Computed values

PBEsol gives Ta2 V1 W3 [P4/mmm] a N(E) within ~0.2 eV of E_F of 0.778 states/eV per atom, an isotropic shear modulus μ (Hill approximation) of 73.08 GPa, a Young's modulus (Voigt–Reuss–Hill average) of 200.6 GPa, an elastic stiffness constant C11 of 387.3 GPa, an elastic stiffness constant C12 of 196.8 GPa and an elastic stiffness constant C13 of 199.6 GPa.

r2SCAN gives AuRh3 [P-6m2] (on the lattice of IrRh3) a N(E) within ~0.2 eV of E_F of 1.525 states/eV per atom, an average band velocity magnitude at E_F of 3.161 10⁵ m/s, a direction-averaged ω_p of 6.406 eV, an unscreened plasma energy in the basal plane of 6.586 eV, an intraband plasma energy for polarisation parallel to the c axis of 6.030 eV and a directionally averaged resistivity–mean free path product of 4.924 10⁻¹⁶ Ω m².

r2SCAN gives B2 Co1 Pd1 [Amm2] a N(E) within ~0.2 eV of E_F of 0.490 states/eV per atom and an average band velocity magnitude at E_F of 3.649 10⁵ m/s.

N12 gives Ag4 Cu1 Rh1 [Pmmm] a N(E) within ~0.2 eV of E_F of 0.597 states/eV per atom, a spin polarization near E_F of -25.49 % and a highest spin magnetic moment among all atomic sites of 0.407 μB.

HSE06 gives Al1 Ni4 P1 Pd1 [P4/mmm] a N(E) within ~0.2 eV of E_F of 0.111 states/eV per atom.

LDA predicts that Al1 Mn1 Nb1 [P6_3/mmc] (same cell size and shape as TiNbAl) (remark: doubtful) has a N(E) within ~0.2 eV of E_F of 0.842 states/eV per atom.

LDA gives CrPb2 [P6422] (remark: doubtful) a N(E) within ~0.2 eV of E_F of 0.608 states/eV per atom.

HSE06 predicts that Pd1 Pt5 [P4/mmm] has a N(E) within ~0.2 eV of E_F of 1.336 states/eV per atom.

optPBE-vdW gives Mg1 Y1 Zn4 [P6/mmm] a N(E) within ~0.2 eV of E_F of 0.457 states/eV per atom.

HSE06 gives SrCdSn [P63mc] a N(E) within ~0.2 eV of E_F of 0.051 states/eV per atom, an isotropic shear modulus μ (Hill approximation) of 30.17 GPa, a Young's modulus (Voigt–Reuss–Hill average) of 72.30 GPa, an elastic stiffness constant C11 of 89.62 GPa, an elastic stiffness constant C12 of 30.65 GPa and an elastic stiffness constant C13 of 22.35 GPa.

LDA predicts that ordered ZrS0.5Se0.5Te [P3m1] (uniaxial strain ε = +1% along [11-20]) has a N(E) within ~0.2 eV of E_F of 0.222 states/eV per atom.

r2SCAN predicts that GaP (gallium(III) phosphide) [P6_3/mmc] (at p = 2 GPa) has a N(E) within ~0.2 eV of E_F of 0.324 states/eV per atom and an average band velocity magnitude at E_F of 7.096 10⁵ m/s.

HISS gives Pt1 Rh1 [P4/mmm] a N(E) within ~0.2 eV of E_F of 1.193 states/eV per atom.

optB88-vdW predicts that Ge1 In1 P1 [Cm] has a N(E) within ~0.2 eV of E_F of 0.446 states/eV per atom and an average band velocity magnitude at E_F of 9.655 10⁵ m/s.

PBEsol gives Al3 Mn4 Si1 [P4/mmm] a N(E) within ~0.2 eV of E_F of 0.834 states/eV per atom, a spin polarization near E_F of -67.72 % and a highest spin magnetic moment among all atomic sites of 1.940 μB.

LDA gives Heusler MgNi2In [Fm-3m] a N(E) within ~0.2 eV of E_F of 0.589 states/eV per atom and an average band velocity magnitude at E_F of 5.811 10⁵ m/s.

PBEsol predicts that Au2 Cd1 S3 Sn1 Te1 [Cm] has a N(E) within ~0.2 eV of E_F of 0.091 states/eV per atom.

SOGGA predicts that Ag3 Hg2 [C2/m] has a N(E) within ~0.2 eV of E_F of 0.263 states/eV per atom.

r2SCAN gives MgLaNi2Sb2 [P-3m1] (on the lattice of MgLaNi2As2) a N(E) within ~0.2 eV of E_F of 0.457 states/eV per atom.

WC gives Cu2 P2 Zr1 [P-3m1] (same cell size and shape as Cu2ZrAs2) a N(E) within ~0.2 eV of E_F of 0.158 states/eV per atom.

TM gives In1 Ru3 Zr2 [P4/mmm] a N(E) within ~0.2 eV of E_F of 0.399 states/eV per atom.

LDA predicts that Al3 Cu4 Mo1 [P4/mmm] has a N(E) within ~0.2 eV of E_F of 0.534 states/eV per atom.

HSE06 gives SrRuGe3 [I4mm] a N(E) within ~0.2 eV of E_F of 0.457 states/eV per atom.

HSE12 gives C15 TiCo2 a N(E) within ~0.2 eV of E_F of 0.874 states/eV per atom.

rVV10 predicts that 2H-vanadium diselenide has a N(E) within ~0.2 eV of E_F of 0.291 states/eV per atom, a spin polarization near E_F of -46.16 % and a highest spin magnetic moment among all atomic sites of 0.938 μB.

r2SCAN predicts that Ta2WSi6 [C222] has a N(E) within ~0.2 eV of E_F of 0.267 states/eV per atom.

LDA gives K1 Se8 [I-4m2] a N(E) within ~0.2 eV of E_F of 0.316 states/eV per atom.

PBEsol predicts that As1 In2 N1 [Pmc2_1] has a N(E) within ~0.2 eV of E_F of 0.072 states/eV per atom.

PBEsol gives C1 Ti1 V1 [Pmn2_1] a N(E) within ~0.2 eV of E_F of 0.534 states/eV per atom, an isotropic shear modulus μ (Hill approximation) of 124.2 GPa, a Young's modulus (Voigt–Reuss–Hill average) of 314.9 GPa, a direction-averaged ω_p of 3.296 eV, a directionally averaged resistivity–mean free path product of 14.37 10⁻¹⁶ Ω m² and a polycrystalline Poisson's ratio ν (Hill average) of 0.268.

mBEEF predicts that Bi1 Cd1 In1 Mg1 [Pmmm] (uniaxial strain ε = -0.8% along [001]) has a N(E) within ~0.2 eV of E_F of 0.390 states/eV per atom and an average band velocity magnitude at E_F of 9.844 10⁵ m/s.

PBEsol gives Co1 Ni1 Ru1 W1 [Pmmm] a N(E) within ~0.2 eV of E_F of 0.676 states/eV per atom, an average band velocity magnitude at E_F of 2.880 10⁵ m/s, a spin polarization near E_F of -26.94 % and a highest spin magnetic moment among all atomic sites of 0.560 μB.

PBEsol gives Al1 Cu4 Ti1 [Cmmm] a N(E) within ~0.2 eV of E_F of 0.302 states/eV per atom, an isotropic shear modulus μ (Hill approximation) of 59.70 GPa, a Young's modulus (Voigt–Reuss–Hill average) of 158.8 GPa, a polycrystalline Poisson's ratio ν (Hill average) of 0.330, a v_L (polycrystal) of 5.686 km/s and an isotropic aggregate V_S of 2.864 km/s.